Calculated properties

formula & space group & case & method & result \\
\hline
Co3Mn & P63/mmc & (30-31) surface & r2SCAN meta-GGA & surface energy 1.98 J/m² \\
Ba3O9Re2 & R-3m & - & HSE06 hybrid DFT & magnetic moment 0.00 Bohr magnetons per atom \\
CoPt2Te4 & P-3m1 & - & r²SCAN+rVV10 & maximum local magnetic moment 2.09 Bohr magnetons; spin polarization ratio at the Fermi energy (absolute value) 20 % \\
Ba2CrO6Ru & P-6m2 & - & r2SCAN meta-GGA & ΔH_f -2.40 eV/atom \\
CaMn2N2 & P-3m1 & - & HSE06 hybrid DFT & computed energy gap 1.37 eV \\
Ge5Mn6SiTa3Ti3 & P-62m & - & r2SCAN meta-GGA & bulk modulus B_0 144 GPa \\
CdFe3Ir & P-1 & - & r2SCAN meta-GGA & atomic volume 14.6 Å3/atom \\
FeLa2Te4 & P-1 & - & r²SCAN+rVV10 & ρ 6.06 g cm⁻³; energy relative to competing phases 94 meV atom⁻¹; cohesive energy 4.66 eV/atom \\
Fe4Mo5Na9O28P & R3m & - & r²SCAN+U & ΔH_f -2.03 eV/atom \\
AlFeMn2Ti2 & Cmcm & - & r2SCAN meta-GGA & atomic volume 14.4 Å3/atom \\
BaBiCs & F-43m & - & r²SCAN+rVV10 & bulk modulus B_0 17 GPa \\
CeLu2MgN4 & Cmmm & - & r2SCAN meta-GGA & ΔH_f -1.65 eV/atom \\
BiGaGe2 & R3m & - & r2SCAN meta-GGA & shear elastic modulus 31 GPa; elastic modulus 77 GPa \\
TiNb3VTe2Se6 & P63/mmc & double counting: fixed, kelvin: 600 & PBEsol+DMFT at 600 K with a fixed double counting & magnetic-ion share of the DMFT DOS at the gap edge where that share is smaller (0 if gapless or if a wide band sets the gap) 0.00 % \\
B2GaPt2 & Cmmm & - & r2SCAN meta-GGA & ΔH_f -0.05 eV/atom \\
Al2MoSe4 & P1 & - & r²SCAN+rVV10 & ΔH_f -0.82 eV/atom \\